hydrogen interstitial (H_i) in the vicinity of the monolayer MoS2/a-SiO2 interface, 0.4 Å into the monolayer MoS2 from interface 2, bonded to 1 O at charge +1, bonded to 1 S at charge -1 by HSE06+D3(BJ) (remark: one site in one model) -> net spin moment of the cell at charge 0 1 μB, shortest bond length of the H atom, to S, charge state 0 1.374 Å, IAO atomic charge of H for the defect in charge state 0 0.10 e, largest Hirshfeld atomic magnetic moment, on Mo, in charge state 0 0.68 μB
H/Ge(100)-(2×1) with H-Ge-Ge-H dimers, etch step (*Ge)2(*GeH)GeH + Br(g) → (*Ge)2(*GeH)Ge• + HBr(g) (Br• taking H), 1.28 nm² cell by HSE06-D3(BJ)//r²SCAN+rVV10 (remark: its k-points omit Γ, so the gap may be too wide; the path is probably at a poor site) -> calculated Eg (thin slab with surface states, after the step, any gaseous product desorbed) 1.09 eV, top of the slab's occupied states relative to vacuum at the end of the step, with any evolved gas removed -5.12 eV, lowest unoccupied energy level of the slab relative to vacuum after the reaction step and removal of any gaseous product -4.02 eV
acac adsorbed on Al/Cu-terminated θ-CuAl2(101), acac: acetylacetonate by optB88-vdW//rev-vdW-DF2 (remark: the same calculation in rev-vdW-DF2 missed its lab check) -> formation energy E_f with respect to gaseous CH4, H2O and H2 3.08 eV
wurtzite aluminium nitride, nearest-neighbor Ti_Al–Y_Al pair, charge -1, spin 1, about Cs symmetry, nucleus: Ti with 5 N at 2.04 to 2.69 Å, part of the defect and with the most spin by PBEsol on HSE06 geometries (remark: transition-metal guests' couplings missed their lab check; much of the isotropic part may be the PAW potential's error; the orbital term is left out, and may be large) -> ⁴⁷Ti isotropic hyperfine coupling constant 20.8 MHz
F-covered monoclinic ZrO2(-111), 18.0 F atoms/nm², reaction Zr* + 4 F* + 3 HNMe2(g) → Zr vacancy + ZrF(NMe2)3(g) + 3 HF(g) at a top Zr atom (originally bonded to 6 F; already out on the surface, 6.4 Å from its lattice site), in a rebuilt form of the surface, 1.33 nm² cell by HSE06-D3(BJ)//r²SCAN+rVV10 (remark: r2SCAN+rVV10 missed its lab check on which materials etch; the last uptake includes an O atom's return to its site; the surface has many rebuilt forms, and lower ones may exist; the surface is metastable, as it has a lower form) -> overall reaction energy per atom removed 5.81 eV
bulk diffusion of Hf in fcc Ir by RPBE (remark: the same calculation in r2SCAN missed its lab check) -> migration energy of the Hf–vacancy pair on Ir sites 2.49 eV
otherwise bare GaN(10-10), reaction SiH2Cl2(g) + NH2* → NH(SiH2Cl)* + HCl(g) (exchange with a surface group; the two bonds swap partners) at a surface Ga atom, a neighbouring N bears H, 1.32 nm² cell by ωB97M-V//r²SCAN+rVV10 (remark: not checked against measurements; a barrierless path may exist; a lower path may exist) -> energy barrier measured from an intermediate 1.53 eV, apparent activation energy (TS relative to the separated reactants) -0.68 eV, barrier for the back reaction out of an intermediate 1.17 eV, energetic span δE, max(Ej − Ei) with state j after state i, desorption included 1.72 eV
bare m-HfO2(-111) surface, surface Hf atom (bonded to 6 O, and to As of the adsorbate; 1.1 Å below the adsorbate-free surface's top heavy atom) beside intact adsorbed AsH3, coverage 0.76 per nm² by r²SCAN ΔSCF on r²SCAN+rVV10 geometries (remark: its lab check passed, but had no case like this; less sure for a transition metal in a compound) -> Hf 4f7/2 chemical shift referenced to the substrate's own Hf 4f7/2 line 0.20 eV, initial-state term of ΔEB(Hf 4f7/2) relative to the substrate line 0.19 eV, relaxation contribution to the Hf 4f7/2 chemical shift with respect to the substrate peak 0.01 eV
sapphire (Al2O3), substitutional Bi on the Al site, charge +1, spin 1/2, about C3 symmetry, nucleus: Al with 6 O at 1.80 to 1.98 Å, 2.96 Å from the atom with the most spin, mean of 3 alike by r²SCAN on HSE06 geometries (remark: the isotropic part lacks core polarization) -> isotropic ²⁷Al HFCC -4.54 MHz, axial part b of the aluminum-27 hyperfine interaction (A∥ = A_iso + 2b) 0.30 MHz
amorphous Ga-Zn-O with Ga:Zn = 5:1, O atom (bonded to 3 Ga and 1 Zn; to 2 Ga and 1 Zn without the defect; 2.07 Å from the defect) at an O vacancy (charge +2; the missing O was bonded to 3 Ga; nearest metals Ga at 2.0 Å, Ga at 2.1 Å, Ga at 2.7 Å, Ga at 2.9 Å and Ga at 3.3 Å) by r2SCAN (remark: not checked against measurements; a learned potential made the glass; includes a lasting rearrangement of the glass; without the cell's charged background, about 0.2 eV higher per unit of positive charge; with the core hole its sign may differ) -> O 1s binding energy shift in the initial-state approximation, relative to the O mean in the pristine film -0.09 eV, ΔEB(O 1s, initial state) with respect to the same site in the defect-free cell 0.03 eV
perovskite SrZrO3 with 1 Sr vacancy and 1 O vacancy in 8 formula units, lowest arrangement found, stress-free, space group Pm, pseudocubic axes a ≤ b ≤ c by PBEsol on r²SCAN+rVV10 geometries (remark: not checked against measurements) -> mean Sr Born charge Z* parallel to a 2.46 e, average Z*bb(Sr) 2.45 e, ⟨Z*cc⟩ of Sr 2.47 e, mean Zr Born charge Z* parallel to a 5.85 e, average Z*bb(Zr) 5.97 e, ⟨Z*cc⟩ of Zr 5.39 e
Ni2Al3 intermetallic in #164, interstitial S diffusion, at rest S takes a site of Ni and pushes that atom out, in the fastest direction, within the (001) plane, under 1 bar of S2, as if the solution stayed dilute and no compound formed by RPBE + harmonic transition-state theory on rescaled r²SCAN geometries and vibrations (remark: not checked against measurements; the lowest interstitial has a host atom off its site, which may take a high barrier to reach; in the undisturbed crystal it would dissolve less, bind to vacancies more strongly and perhaps move faster; one saddle of the network is mostly a move of host atoms, with an assumed prefactor; reaching this path from the most stable site may cost more) -> log10 P (permeability in atoms/m/s, T = 100 °C) -4.4, log10 P (permeability in atoms/m/s, T = 400 °C) 5.6, log10 P (permeability in atoms/m/s, T = 800 °C) 10.3